We ran HSE06 hybrid DFT on wolframite-type zinc molybdate(001) (terminated by O over O and ZnMo, from the bulk band edges) and found that its valence band maximum below the vacuum level is 9.14 eV.